Computed values

Calculations on Ca2Ge3O8 in No. 12 with DFT-PBEsol yield an elastic Debye temperature of 533.6 K.
Calculations on LaY2In3Se6 in No. 12 with DFT-PBEsol yield an elastic Debye temperature of 220.6 K and a hole mass (harmonic mean over directions) of 0.223 m_e.
With DFT-PBEsol, we obtain for AgCuAlInTe4 in No. 82 an elastic Debye temperature of 195.8 K.
With MACE-MPA-0 (machine-learned potential), we obtain for Ga5N2P3 in No. 44 an elastic Debye temperature of 391.4 K.
With DFT-PBEsol, we obtain for TaAu4 in No. 139 (remark: doubtful: it relaxed to a cell whose proportions differ from the given one's by over 8%) an elastic Debye temperature of 202.1 K.